First-principles data

the (100) twin boundary in β-Ga2O3 by PBEsol (remark: not checked against measurements) -> γGB 0.009 J m-2
the Σ17 (530)[001] symmetric tilt grain boundary in fcc Ag by r2SCAN (remark: this method missed its lab check) -> γGB 0.537 J m-2, excess volume divided by interface area, δV 0.31 angstrom
Σ75 (7-51)[11-2] symmetric tilt grain boundary in fcc Au by r2SCAN (remark: this method missed its lab check; may include another fault beside the boundary; a lower structure may exist; may depend on the cell's size; the boundary is a wide layer) -> γGB 0.351 J m-2, excess volume divided by interface area, δV 0.26 angstrom
RuAl grain boundary (CsCl prototype, asymmetric tilt, rotation axis [110], rotation angle 55.9°, GB planes (-1 1 11)/(-7 7 5)) by PBEsol (remark: not checked against measurements) -> γGB 1.69 J m-2
bcc W Σ3[1-10](11-1)/(-1-15) ATGB by RPBE (remark: the same calculation in r2SCAN missed its lab check) -> γGB 1.235 J m-2
the Σ11 (332)[1-10] symmetric tilt grain boundary in fcc Rh by r2SCAN (remark: this method missed its lab check) -> γGB 1.194 J m-2, excess volume divided by interface area, δV 0.24 angstrom
Σ19 (116)[1-10] symmetric tilt grain boundary in bcc Nb by r2SCAN (remark: this method missed its lab check) -> γGB 1.129 J m-2, excess volume divided by interface area, δV 0.09 angstrom
Σ3 (112)[1-10] symmetric tilt grain boundary in CsCl-type IrAl by r2SCAN (remark: not checked against measurements) -> γGB 0.603 J m-2, excess volume divided by interface area, δV 0.17 angstrom
(30-34) TB in WC (WC type) by RPBE (remark: not checked against measurements; a lower structure may exist) -> γGB 3.172 J m-2
Σ77 (8-23)[11-2] symmetric tilt grain boundary in fcc Al by PBEsol (remark: the same calculation in r2SCAN missed its lab check) -> γGB 0.485 J m-2
Σ5 (310)[001] symmetric tilt grain boundary in diamond-cubic C by r2SCAN (remark: not checked against measurements) -> γGB 2.683 J m-2, V_exc/A 0.13 angstrom
(11-23)[1-100] symmetric tilt grain boundary in hcp Ti by PBEsol (remark: the same calculation in r2SCAN missed its lab check; may depend on the cell's size; the boundary is a wide layer) -> γGB 0.677 J m-2
asymmetric (5 1 2)/(1 -1 -10) interface between Os₂Al₃-type Ru₂Al₃ grains misoriented by 80° by RPBE (remark: not checked against measurements) -> γGB 1.48 J m-2
the (10-12)[1-210] symmetric tilt grain boundary in hcp Os by PBEsol (remark: the same calculation in r2SCAN missed its lab check) -> γGB 1.334 J m-2
(11-26) twin boundary of TaN with the WC structure by r2SCAN (remark: not checked against measurements) -> γGB 2.703 J m-2, excess volume divided by interface area, δV 0.42 angstrom
the Σ9 (114)[1-10] symmetric tilt grain boundary in bcc Fe by RPBE (remark: the same calculation in r2SCAN missed its lab check) -> γGB 1.428 J m-2